Computed values

clean (111) surface of copper, reaction Ru(dmbd)(CO)3 → Ru(CO)3* + dmbd* (Ru(dmbd)(CO)3 = tricarbonyl(2,3-dimethylbutadiene)ruthenium) at a full inhibitor layer of butylphosphonic acid (bound by BuPO3H2 → PC4H10O3* + ½ H2; 5.4 per nm²), less one molecule per cell,, 1.48 nm² cell, gas at 10 Pa
functional: transition-state theory on rev-vdW-DF2//r2SCAN+rVV10
remark: not checked against measurements; a surface atom is drawn up, over an unknown barrier; from a constrained structure, not a true saddle; the final products' energy is unknown; the inhibitors move aside, over an unknown barrier; the reference layer relaxed to a lower form; with estimated vibrations
log10 of the net rate per site in s⁻¹ at 150 °C, ignoring competing reactions: -43.8
log10 of the net rate per site in s⁻¹ at 250 °C, ignoring competing reactions: -36.1
log10 of the net rate per site in s⁻¹ at 350 °C, ignoring competing reactions: -30.9

OH-terminated amorphous SiO2 (4.1 OH nm⁻²), reaction [C4H12NSi]* + Mo(PhEt)2 → [C4H12NSi]Mo(PhEt)* + PhEt (Mo(PhEt)2 = bis(ethylbenzene)molybdenum) at a full inhibitor layer of bis(dimethylamino)dimethylsilane (bound by SiMe2(NMe2)2 + H* → SiC4H12N* + C2H7N; 2.1 per nm²), 1.45 nm² cell, gas at 10 Pa
functional: transition-state theory on HSE06-D3(BJ)//r2SCAN+rVV10
remark: not checked against measurements; from a constrained structure, not a true saddle; one patch of a glass that a learned potential made; the slab has a lower form; with estimated vibrations
log10 of the net rate per site in s⁻¹ at 150 °C, ignoring competing reactions: -19.3
log10 of the net rate per site in s⁻¹ at 250 °C, ignoring competing reactions: -15.7
log10 of the net rate per site in s⁻¹ at 350 °C, ignoring competing reactions: -13.4

clean (110) surface of tungsten, reaction Hf(OiPr)4 → Hf(OiPr)3* + OiPr* (Hf(OiPr)4 = tetraisopropoxohafnium) at a full inhibitor layer of acetylacetone (enol) (bound by Hacac → C5H7O2* + ½ H2; 2.7 per nm²), less one molecule per cell,, 1.48 nm² cell, gas at 10 Pa
functional: transition-state theory on rev-vdW-DF2//r2SCAN+rVV10
remark: not checked against measurements; a higher saddle may lie on the way; from a constrained structure, not a true saddle; the product can fall back, so it assumes a further step that takes 1 s; with estimated vibrations
log10 of the net rate per site in s⁻¹ at 150 °C, ignoring competing reactions: -6.0
log10 of the net rate per site in s⁻¹ at 250 °C, ignoring competing reactions: -8.5
log10 of the net rate per site in s⁻¹ at 350 °C, ignoring competing reactions: -10.1

amorphous Si3N4 with 4.3 NH2 and 4.3 NH per nm², reaction NH2* + triazole → C2H2N3* + NH3 (triazole = 1,2,4-triazole), 1.16 nm² cell, gas at 10 Pa
functional: transition-state theory on optB88-vdW//r2SCAN+rVV10
remark: r2SCAN+rVV10 missed its lab check on sticking probabilities; a lower path may exist; its edge-sharing tetrahedra may be unusually reactive; one patch of a glass that a learned potential made; the slab has a lower form
log10 of the net rate per site in s⁻¹ at 150 °C, ignoring competing reactions: -4.3
log10 of the net rate per site in s⁻¹ at 250 °C, ignoring competing reactions: -3.4
log10 of the net rate per site in s⁻¹ at 350 °C, ignoring competing reactions: -3.0
log10 of the net rate per site in s⁻¹ at 450 °C, ignoring competing reactions: -2.6

OH-terminated amorphous HfO2 (6.7 OH nm⁻²), reaction O-H* + HfCl4 → O-HfCl3* + HCl at a full inhibitor layer of butylphosphonic acid (bound by BuPO3H2 + OH* → PC4H10O3* + H2O; 3.3 per nm²), less one molecule per cell,, 1.19 nm² cell, gas at 10 Pa
functional: transition-state theory on HSE06-D3(BJ)//r2SCAN+rVV10
remark: not checked against measurements; an unconfirmed saddle; one patch of a glass that a learned potential made; with estimated vibrations
log10 of the net rate per site in s⁻¹ at 150 °C, ignoring competing reactions: 4.2
log10 of the net rate per site in s⁻¹ at 250 °C, ignoring competing reactions: 4.1
log10 of the net rate per site in s⁻¹ at 350 °C, ignoring competing reactions: 4.1

OH-terminated amorphous Al2O3 (7.2 OH nm⁻²), reaction [C2F3O2]* + MoO2Cl2 → Cl* + [C2F3O2]MoO2Cl* at a full inhibitor layer of CF3COOH (bound by CF3COOH + OH* → C2O2F3* + H2O; 3.6 per nm²), less one molecule per cell,, 1.11 nm² cell, gas at 10 Pa
functional: transition-state theory on ωB97M-V//r2SCAN+rVV10
remark: not checked against measurements; in the adsorbed product the ligand only bridges to the surface; one patch of a glass that a learned potential made; the product can fall back, so it assumes a further step that takes 1 s; the slab has a lower form; with estimated vibrations
log10 of the net rate per site in s⁻¹ at 250 °C, ignoring competing reactions: -16.0
log10 of the net rate per site in s⁻¹ at 400 °C, ignoring competing reactions: -15.7
log10 of the net rate per site in s⁻¹ at 550 °C, ignoring competing reactions: -15.5

clean (0001) surface of ruthenium, reaction Ru(C6H6)(chd) → C12H13Ru* + H* (by C-H scission; Ru(C6H6)(chd) = (benzene)(1,3-cyclohexadiene)ruthenium) at a full inhibitor layer of butanethiol (bound by BuSH → C4H9S* + ½ H2; 5.7 per nm²), 1.57 nm² cell, gas at 10 Pa
functional: transition-state theory on r2SCAN+rVV10
remark: not checked against measurements; a surface atom is drawn up, over an unknown barrier; from a constrained structure, not a true saddle; the final products' energy is unknown; with estimated vibrations
log10 of the net rate per site in s⁻¹ at 150 °C, ignoring competing reactions: -80.7
log10 of the net rate per site in s⁻¹ at 250 °C, ignoring competing reactions: -65.5
log10 of the net rate per site in s⁻¹ at 350 °C, ignoring competing reactions: -55.2